When CoAgAl2 [P4/mmm] is calculated with LDA, the density of states N(E) averaged over approximately E_F ± 0.2 eV is 0.568 states/eV per atom, the average v_F is 4.237 10⁵ m/s and the largest atomic spin magnetic moment is 0.001 Bohr magnetons. We ran PW91 on MoWN2 [P-3m1, No. 164] (-2.4% uniaxial strain along [0001]) and found that its density of states N(E) averaged over approximately E_F ± 0.2 eV is 0.431 states/eV per atom and its average v_F is 7.265 10⁵ m/s. When CsCl-type TiCo (-0.75% uniaxial strain along [111]) is calculated with LDA (remark: doubtful), the density of states N(E) averaged over approximately E_F ± 0.2 eV is 1.297 states/eV per atom, the average v_F is 3.391 10⁵ m/s, the E_strain is 0.356 meV per atom and the uniaxial stress σ (positive in tension) is -1.296 GPa. When L10 NiFe (+0.75% uniaxial strain along [001]) is calculated with revPBE, the density of states N(E) averaged over approximately E_F ± 0.2 eV is 0.627 states/eV per atom, the average v_F is 4.614 10⁵ m/s, the electron spin polarization in an energy window around E_F is -44.43 % and the largest atomic spin magnetic moment is 2.663 Bohr magnetons. Experiment gives unstrained Fe0.5Ni0.5 (alloy, Fm-3m) an ordered moment of 2.6 μB (for Fe, neutron diffraction and magnetometry). We ran r2SCAN on CoPt2NiSi4 [Pm, No. 6] (-1% biaxial strain in the (010) plane) (remark: doubtful: the average over energy may be far from the value at the Fermi level itself, and can even change the other way) and found that its density of states N(E) averaged over approximately E_F ± 0.2 eV is 0.278 states/eV per atom. When ScNi5 [P6/mmm, No. 191] (-0.8% uniaxial strain along [0001]) is calculated with PBE, the density of states N(E) averaged over approximately E_F ± 0.2 eV is 0.981 states/eV per atom, the electron spin polarization in an energy window around E_F is -28.54 %, the largest atomic spin magnetic moment is 0.399 Bohr magnetons, the E_strain is 0.789 meV per atom and the uniaxial stress σ (positive in tension) is -2.291 GPa. When face-centered cubic Pd (at 20 GPa) is calculated with PBE, the density of states N(E) averaged over approximately E_F ± 0.2 eV is 2.021 states/eV per atom, the average v_F is 3.090 10⁵ m/s, the intraband plasma frequency ω_p (isotropic average) is 7.745 eV and the orientationally averaged ρλ figure of merit is 4.005 10⁻¹⁶ Ω m². Experiment gives Pd (Fm-3m) at ambient pressure a plasma energy of 5.67 eV (from infrared Drude fit, optical). We ran r²SCAN+rVV10 on WMoP2I2 [P-6m2, No. 187] and found that its density of states N(E) averaged over approximately E_F ± 0.2 eV is 0.553 states/eV per atom. When PdCdGa4Bi4 [C222, No. 21] (at 4.5 GPa) is calculated with BLYP, the density of states N(E) averaged over approximately E_F ± 0.2 eV is 0.478 states/eV per atom. We ran LDA on MoSiC2 [P63mc, No. 186] and found that its density of states N(E) averaged over approximately E_F ± 0.2 eV is 0.436 states/eV per atom. When NbNiAl2 [I-4m2, No. 119] is calculated with r2SCAN, the density of states N(E) averaged over approximately E_F ± 0.2 eV is 0.824 states/eV per atom and the average v_F is 3.080 10⁵ m/s. When Si2CGe [P-4m2] (-1% uniaxial strain along [110]) is calculated with r2SCAN (remark: doubtful), the density of states N(E) averaged over approximately E_F ± 0.2 eV is 0.041 states/eV per atom. We ran PBEsol on Au [Fm-3m] and found that its density of states N(E) averaged over approximately E_F ± 0.2 eV is 0.284 states/eV per atom, its average v_F is 13.38 10⁵ m/s, its G_VRH is 26.10 GPa, its Young's modulus (Voigt–Reuss–Hill average) is 74.58 GPa, its second-order elastic constant C11 is 193.8 GPa and its second-order elastic constant C12 is 164.7 GPa. Measurements on it find a shear modulus of 28 GPa (hard), a Young's modulus of 80 GPa, a C11 of 191 GPa (fcc) and a C12 of 157 GPa (single crystal, 298 K, adiabatic). When Ti4TeO3 [P-6m2, No. 187] is calculated with r2SCAN, the density of states N(E) averaged over approximately E_F ± 0.2 eV is 0.878 states/eV per atom. We ran PBE on TaNbN2 [Imm2, No. 44] (-3% biaxial strain in the (100) plane) and found that its density of states N(E) averaged over approximately E_F ± 0.2 eV is 0.074 states/eV per atom. When Fe4Co3Ni [I4/mmm] is calculated with rVV10, the density of states N(E) averaged over approximately E_F ± 0.2 eV is 1.091 states/eV per atom, the electron spin polarization in an energy window around E_F is -72.94 % and the largest atomic spin magnetic moment is 2.708 Bohr magnetons. We ran PBEsol on Ca3Hf3Pb2C2 [P-4m2, No. 115] (on the lattice of Ca3Hf3Sn2C2) and found that its density of states N(E) averaged over approximately E_F ± 0.2 eV is 0.514 states/eV per atom. When GeSi3C3Sn [P3m1, No. 156] (at 6 GPa) is calculated with GFN1-xTB (tight binding), the density of states N(E) averaged over approximately E_F ± 0.2 eV is 0.367 states/eV per atom. We ran RPBE on CdSnS2 [P4/nmm] and found that its density of states N(E) averaged over approximately E_F ± 0.2 eV is 0.210 states/eV per atom. We ran PBEsol on WAlN2 [P3m1, No. 156] (+1.2% biaxial strain in the (0001) plane) and found that its density of states N(E) averaged over approximately E_F ± 0.2 eV is 0.680 states/eV per atom, its average v_F is 2.437 10⁵ m/s, its E_strain is 3.976 meV per atom and its average in-plane stress (σ_xx + σ_yy)/2 (tensile > 0) is 5.185 GPa. We ran PW91 on CsCl-type FeAl and found that its density of states N(E) averaged over approximately E_F ± 0.2 eV is 1.116 states/eV per atom, its average v_F is 3.096 10⁵ m/s, its electron spin polarization in an energy window around E_F is -72.64 %, its G_VRH is 100.1 GPa, its Young's modulus (Voigt–Reuss–Hill average) is 252.8 GPa and its second-order elastic constant C11 is 260.2 GPa. In experiments on it, the Young's modulus is 263 GPa (ordered bcc). We ran SCAN on InGaNAs [Pmm2] (-1% biaxial strain in the (100) plane) and found that its density of states N(E) averaged over approximately E_F ± 0.2 eV is 0.185 states/eV per atom and its average v_F is 4.332 10⁵ m/s. When FeTi2S2Se2 [C2/m, No. 12] (at 10 GPa) is calculated with RPBE, the density of states N(E) averaged over approximately E_F ± 0.2 eV is 0.465 states/eV per atom. When orthorhombic NiGe [Pnma, No. 62] (+3.38% shear strain between [001] and [010]) is calculated with PBE (remark: doubtful: the k-mesh, or the interpolation on it, may be too coarse), the density of states N(E) averaged over approximately E_F ± 0.2 eV is 0.317 states/eV per atom.